gaseous BCl(NMe2)2, name: chlorobis(dimethylamino)borane by G0W0@ωB97X-D3(BJ)//ωB97X-D3(BJ) (remark: not checked against measurements) -> negative of the energy of occupied level 16 relative to vacuum, counted from the highest, degenerate levels grouped 20.7 eV, negative of the energy of occupied level 17 relative to vacuum, counted from the highest, degenerate levels grouped 21.5 eV, negative of the energy of occupied level 18 relative to vacuum, counted from the highest, degenerate levels grouped 23.1 eV, negative of the energy of occupied level 19 relative to vacuum, counted from the highest, degenerate levels grouped 24.6 eV, negative of the energy of occupied level 20 relative to vacuum, counted from the highest, degenerate levels grouped 27.9 eV, negative of the energy of occupied level 21 relative to vacuum, counted from the highest, degenerate levels grouped 28.5 eV
gaseous GeCl3(OAc), name: (acetato)trichlorogermane by G0W0@ωB97X-D3(BJ)//ωB97X-D3(BJ) (remark: not checked against measurements) -> negative of the energy of occupied level 16 relative to vacuum, counted from the highest, degenerate levels grouped 20.4 eV, negative of the energy of occupied level 17 relative to vacuum, counted from the highest, degenerate levels grouped 24.8 eV, negative of the energy of occupied level 18 relative to vacuum, counted from the highest, degenerate levels grouped 25.5 eV, negative of the energy of occupied level 19 relative to vacuum, counted from the highest, degenerate levels grouped 26.7 eV, negative of the energy of occupied level 20 relative to vacuum, counted from the highest, degenerate levels grouped 31.4 eV, negative of the energy of occupied level 21 relative to vacuum, counted from the highest, degenerate levels grouped 34.1 eV